quartz (SiO2) (P3_221), carbon-fluorine pair (C_O–F_i), charge 0, spin 1/2, about C1 symmetry, nucleus: F with 1 C at 1.36 Å, part of the defect, 1.36 Å from the atom with the most spin | HSE06 (remark: in a test radical the isotropic part was over 25% off the all-electron value) | principal ¹⁹F hyperfine value (smallest in size): -79.9 MHz | principal ¹⁹F hyperfine value (middle in size): -107 MHz | principal ¹⁹F hyperfine value (largest in size): 589 MHz | core-polarization part of the isotropic ¹⁹F hyperfine coupling: -145 MHz
ordered Hf0.5Zr0.5O2 (Pc), fluorine-vacancy pair (F_O–V_O), polar orthorhombic phase, Hf and Zr in alternate (001) planes, charge 0, spin 1/2, on the O site with 2 Hf and 1 Zr at a mean 2.11 Å and the O site with 2 Hf and 2 Zr at a mean 2.19 Å, about C1 symmetry, nucleus: F with 2 Hf at 2.19 to 2.28 Å, 1 Zr at 2.31 Å and 1 O at 2.50 Å, part of the defect, 5.12 Å from the atom with the most spin | HSE06 (remark: in a test radical the isotropic part was over 25% off the all-electron value) | principal ¹⁹F hyperfine value (smallest in size): 3.18 MHz | principal ¹⁹F hyperfine value (middle in size): 4.34 MHz | principal ¹⁹F hyperfine value (largest in size): 11.0 MHz | core-polarization part of the isotropic ¹⁹F hyperfine coupling: -0.48 MHz